First-principles data

formula	space group	system	method	remark	result
cubic O3Sc2	Ia-3	oxygen divacancy, charge 0, atom: O with 4 Sc at 2.10 to 2.15 Å, 2.7 Å from the defect	PBEsol ΔSCF on r2SCAN geometries	such values missed their lab check	O 1s core-level binding energy shift from the defect-free crystal 0.02 eV
α-quartz O2Si	P3221	substitutional Mg on the Si site, charge -2, atom: O with 1 Si at 1.55 Å and 1 Mg at 1.90 Å, 1.9 Å from the defect	HSE06 ΔSCF on r2SCAN geometries	such values missed their lab check	O 1s core-level binding energy shift from the defect-free crystal -4.36 eV
Mo(110)-(2×1) with 0.5 ML of O in threefold hollow sites	-	O atom (in O4Ru; bonded to Ru, and to 2 Mo of the surface) of reacted RuO4 (split into O3Ru (on Mo) and O (on Mo)), at a coverage of 0.89/nm²	PBEsol ΔSCF on r2SCAN+rVV10 geometries	not checked against measurements; other products may be lower	O 1s core-electron binding energy shift (ΔCEBE) relative to O bound to Ru in an isolated RuO4 molecule once the adsorbate-free substrate's work function is added -3.82 eV
amorphous InGaZnO4 quenched at 270 K/ps	-	O atom (of a hydroxyl; neighbours Ga at 1.83 Å (which has 4 O); H at 0.969 Å; 0.97 Å from the defect) at interstitial H (charge -1; as a hydroxyl; nearest metals Ga at 2.3 Å, Ga at 2.8 Å, In at 3.3 Å, In at 3.3 Å and In at 3.6 Å)	LAK ΔSCF on r2SCAN geometries	a learned potential made the glass; metals trap two of the electrons, and in HSE06 such forms are almost never as stable as charge +1; without the cell's charged background, about 0.2 eV higher per unit of positive charge	ΔBE(O 1s) relative to the O mean in the defect-free film 0.81 eV
cubic CaF2	-	substitutional O on the F site next to substitutional O on the F site, charge 0, atom: O with 1 O at 1.54 Å and 4 Ca at 2.26 to 2.66 Å, part of the defect	HSE06 ΔSCF on r2SCAN geometries	such values missed their lab check	ΔEB(O 1s) relative to O_F (q = -1) 4.04 eV
hydroxylated m-HfO2(-111) with terminal and bridging OH coverages of 2.3 and 2.3 nm⁻²	-	O atom (bonded to C) of intact adsorbed tricarbonyl(2,3-dimethylbutadiene)ruthenium, at a coverage of 0.76/nm²	HSE06 ΔSCF on r2SCAN+rVV10 geometries	not checked against measurements	core-level O 1s binding-energy shift (relative to O bonded to C in gaseous Ru(dmbd)(CO)3) 0.14 eV
amorphous InGaZnO_x (In/Ga/Zn molar ratio 3/1/1)	-	O atom (of a hydroxyl; neighbours In at 2.14 Å (which has 4 O), In at 2.25 Å (6 O), In at 2.40 Å (6 O); H at 0.990 Å; 0.99 Å from the defect) at interstitial H (charge +1; as a hydroxyl; nearest metals In at 2.6 Å, In at 2.7 Å, In at 2.8 Å, Ga at 2.8 Å and In at 3.0 Å)	LAK ΔSCF on r2SCAN geometries	a learned potential made the glass; without the cell's charged background, about 0.2 eV higher per unit of positive charge	ΔBE(O 1s) relative to the O mean in the defect-free film 1.86 eV
amorphous indium-gallium oxide (2:1 In:Ga)	-	O atom (of a hydroxyl; neighbours Ga at 1.91 Å (which has 5 O), In at 2.32 Å (6 O); H at 0.973 Å; 0.97 Å from the defect) at interstitial H (charge +1; as a hydroxyl; nearest metals Ga at 2.4 Å, In at 2.7 Å, Ga at 2.8 Å, Ga at 3.0 Å and In at 3.2 Å)	HSE06 ΔSCF on r2SCAN geometries	a learned potential made the glass; without the cell's charged background, about 0.2 eV higher per unit of positive charge	ΔBE(O 1s) relative to the O mean in the defect-free film 1.20 eV
OH-terminated m-ZrO2(-111) (4.5 bridging OH nm⁻²)	-	O atom (bonded to C, and to Zr of the surface; accepting an H bond from O) of intact adsorbed HCOOH, at a coverage of 0.75/nm²	r2SCAN ΔSCF on r2SCAN+rVV10 geometries	not checked against measurements; at best metastable, as a reacted form is lower; a bond of the surface opens	O 1s binding energy shift relative to O bonded to C in gas-phase HCOOH -3.16 eV; initial-state O 1s chemical shift referenced to C-bonded O in the free HCOOH molecule -0.81 eV; final-state contribution to the O 1s core-level shift relative to O bonded to C in gas-phase HCOOH -2.35 eV
Al2O3 on GaAs(001) with Ga termination	-	O atom (bonded to 2 Al at 1.69 to 1.71 Å with an angle of 157°; 1.9 Å into the amorphous Al2O3 from the interface) in a stack	PBEsol ΔSCF on HSE06 geometries	atoms' shifts narrowly missed their lab check; one small model of the interface	ΔEB(O 1s) referenced to the average line position inside the a-Al2O3 layer -2.07 eV; initial-state ΔBE(O 1s) vs. mean line in the a-Al2O3 interior -1.79 eV; final-state part of the O 1s CLS (vs. a-Al2O3 interior mean) -0.28 eV
Al-doped HfO2/SiO2 on Si(001)	-	O atom (bonded to 2 Si at 1.62 to 1.63 Å with an angle of 143°; 3.3 Å from the defect's centre; 1.0 Å into the amorphous SiO2 from the Si/SiO2 interface at the channel's lower face) at a Si dangling bond (backed by three Si) (charge +1; 1.0 Å into the Si from the Si/SiO2 interface at the channel's lower face) in a stack	r2SCAN ΔSCF on HSE06 geometries	atoms' shifts narrowly missed their lab check; one small model of the interface; a final state kept from drawing electrons into an empty level	O 1s BE shift vs. the same atom without the defect -0.05 eV
pristine Pt(111)	-	O atom (in O3Ru; bonded to Ru, and to Pt of the surface; one of 2 alike) of the adsorbed product of the step RuO4 → RuO3* + O*, at a coverage of 0.94/nm²	RPBE ΔSCF on r2SCAN+rVV10 geometries	not checked against measurements; the program warned about the relaxation's electronic state; the product may have lower forms	O 1s core-electron binding energy shift (ΔCEBE) relative to O bound to Ru in an isolated RuO4 molecule once the adsorbate-free substrate's work function is added -3.74 eV
amorphous In-Ga oxide (In:Ga = 1:1)	-	O atom (neighbours In at 2.19 Å (which has 4 O), In at 2.20 Å (5 O), In at 2.21 Å (6 O), In at 2.24 Å (5 O); 2.76 Å from the defect) at an O vacancy (charge 0; the missing O was bonded to 2 In and 1 Ga; nearest metals Ga at 1.7 Å, In at 1.9 Å, In at 2.0 Å, Ga at 3.7 Å and In at 3.7 Å)	HSE06 ΔSCF on r2SCAN geometries	not checked against measurements; a learned potential made the glass; the structure isn't a minimum in HSE06	ΔBE(O 1s) relative to the O mean in the defect-free film -0.20 eV
amorphous InGaZnO_x (In/Ga/Zn molar ratio 1/1/2)	-	O atom (neighbours Ga at 1.82 Å (which has 4 O), Zn at 1.89 Å (4 O), Zn at 2.03 Å (4 O)), defect-free, melt-quenched sample 3	r2SCAN ΔSCF	not checked against measurements; a learned potential made the glass	ΔBE(O 1s) relative to the O mean in the defect-free film -0.56 eV
SiO2/4H-SiC(1-100) stack	-	O atom (bonded to 2 Si at 1.63 to 1.64 Å with an angle of 125°; 3.0 Å from the defect's centre; 2.8 Å into the amorphous SiO2 from the interface) at a Si dangling bond (backed by three C) with added F (charge 0; 0.3 Å into the amorphous SiO2 from the interface) in a stack	r2SCAN ΔSCF on HSE06 geometries	atoms' shifts narrowly missed their lab check; one small model of the interface	O 1s BE shift vs. the same atom without the defect -0.07 eV
alpha-Al2O3	R-3c	interstitial Cu atom, charge +1, atom: O with 4 Al at 1.88 to 2.05 Å and 1 Cu at 2.06 Å, 2.1 Å from the defect	r2SCAN ΔSCF	such values missed their lab check	O 1s core-level binding energy shift from the defect-free crystal 0.41 eV; O 1s initial-state CLS vs. defect-free bulk 0.80 eV; final-state relaxation contribution to the O 1s BE shift from the perfect-lattice value -0.39 eV